{"formula": "cubic Ni-Li compound NiLi₇", "sg": "Fm3̄m, no. 225", "xc": "HSE", "remark": "doubtful: it includes the strain energy of another functional's geometry", "formation energy [eV atom⁻¹]": 0.10}
{"formula": "trigonal B₄P₂AsSb", "sg": "P3m1, no. 156", "xc": "HSE", "formation energy [eV atom⁻¹]": -0.07}
{"formula": "Li4AgAu3Se4", "sg": "C2/m", "xc": "WC", "remark": "doubtful: it includes the strain energy of another functional's geometry", "formation energy [eV atom⁻¹]": -0.59}
{"formula": "tetragonal tantalum niobium carbide (Ta₅NbC₄)", "sg": "P4/m, no. 83", "xc": "AM05", "formation energy [eV atom⁻¹]": -0.22}
{"formula": "hexagonal calcium gold phosphide (CaAuP)", "sg": "P6₃/mmc, no. 194", "xc": "r²SCAN", "formation energy [eV atom⁻¹]": -1.01}
{"formula": "monoclinic Ba-Rh-Zn-Cd compound Ba₃Rh₆Zn₂Cd", "sg": "C2/m, no. 12", "xc": "GGA-PBEsol", "remark": "doubtful: it relaxed to a cell whose proportions differ from the given one's by over 8%", "formation energy [eV atom⁻¹]": -0.20}
{"formula": "orthorhombic InGa₃PSb₃", "sg": "Pmm2, no. 25", "xc": "SCAN", "remark": "doubtful: it includes the strain energy of another functional's geometry", "formation energy [eV atom⁻¹]": -0.16}
{"formula": "BaBeSbH", "sg": "P3m1", "xc": "AM05", "formation energy [eV atom⁻¹]": -0.60}
{"formula": "In2Te5", "sg": "I4/m", "xc": "MACE-MPA-0 (machine-learned potential)", "formation energy [eV atom⁻¹]": -0.25, "measured": "In2Te5 (phase not stated): formation enthalpy = -191.7 kJ/mol"}
{"formula": "orthorhombic InGa₃NAs₃", "sg": "Amm2, no. 38", "xc": "HSE", "formation energy [eV atom⁻¹]": -0.09}
{"formula": "rhombohedral Ti₃NbCN₃", "sg": "R3m, no. 160", "xc": "PET-MAD-S 1.6 (machine-learned potential)", "formation energy [eV atom⁻¹]": -1.62}
{"formula": "rhombohedral In₂Al₃As₂Sb₃", "sg": "R3m, no. 160", "xc": "r2SCAN+SOC", "formation energy [eV atom⁻¹]": -0.31}
{"formula": "tetragonal Mg-W-Pt compound MgWPt₂", "sg": "P4/mmm, no. 123", "xc": "GGA-PBEsol", "formation energy [eV atom⁻¹]": -0.51}
{"formula": "TiMnRhSi", "sg": "F-43m", "xc": "RPA@r2SCAN", "formation energy [eV atom⁻¹]": -0.73}
{"formula": "tetragonal lanthanum lutetium gold oxide (La₃LuAu₄O₄)", "sg": "I4mm, no. 107", "xc": "optPBE-vdW", "formation energy [eV atom⁻¹]": -2.40}
{"formula": "HgInCl", "sg": "F-43m", "xc": "GGA-PBEsol", "formation energy [eV atom⁻¹]": -0.44}
{"formula": "orthorhombic Sr-Ag-Zn compound Sr₂AgZn", "sg": "Amm2, no. 38", "xc": "r²SCAN", "formation energy [eV atom⁻¹]": -0.24}
{"formula": "tetragonal Sr₂Sc₂Si₂O", "sg": "I4/mmm, no. 139", "xc": "HSE", "remark": "doubtful: it includes the strain energy of another functional's geometry", "formation energy [eV atom⁻¹]": -1.41}
{"formula": "trigonal KNaAsH", "sg": "P3m1, no. 156", "xc": "HSE", "formation energy [eV atom⁻¹]": -0.38}
{"formula": "AgHg2GaSe2S2", "sg": "Cm", "xc": "GGA-PBEsol", "formation energy [eV atom⁻¹]": -0.28}
{"formula": "BaZn2GaSi", "sg": "I4mm", "xc": "TM", "remark": "doubtful: the cell isn't fully relaxed", "formation energy [eV atom⁻¹]": -0.35}
{"formula": "orthorhombic cesium rubidium chloride (Cs₃RbCl₄)", "sg": "Cmmm, no. 65", "xc": "r²SCAN", "formation energy [eV atom⁻¹]": -2.24}
{"formula": "trigonal In₇AlN₄P₄", "sg": "P3m1, no. 156", "xc": "LDA", "remark": "doubtful: it includes the strain energy of another functional's geometry", "formation energy [eV atom⁻¹]": -0.09}
{"formula": "triclinic Ag₄Sn₂S₂TeSe₃", "sg": "P1, no. 1", "xc": "PET-OMat-S (machine-learned potential)", "formation energy [eV atom⁻¹]": -0.22}
{"formula": "cubic Nb-Ni-Sn compound NbNiSn", "sg": "F4̄3m, no. 216", "xc": "TM", "formation energy [eV atom⁻¹]": -0.23}
{"formula": "WPt", "sg": "Pmma", "xc": "r²SCAN", "formation energy [eV atom⁻¹]": -0.24}
{"formula": "tetragonal Ta-Mn compound Ta₂Mn", "sg": "I4/mmm, no. 139", "xc": "PET-OMat-S (machine-learned potential)", "formation energy [eV atom⁻¹]": -0.18}
{"formula": "ZnCdAlGa3O8", "sg": "P-1", "xc": "r2SCAN+D3(BJ)", "formation energy [eV atom⁻¹]": -2.07}
{"formula": "CuSiAsTe", "sg": "R3m", "xc": "PET-OMAD-S (machine-learned potential)", "formation energy [eV atom⁻¹]": 0.03}
{"formula": "CdZn3SeTe3", "sg": "R3m", "xc": "BEEF-vdW", "formation energy [eV atom⁻¹]": -0.52}
{"formula": "tetragonal La-Al compound La₃Al", "sg": "I4/mmm, no. 139", "xc": "AM05", "formation energy [eV atom⁻¹]": -0.18}
{"formula": "orthorhombic Ti-Rh compound TiRh₂", "sg": "Cmmm, no. 65", "xc": "GGA-PBEsol", "formation energy [eV atom⁻¹]": -0.72}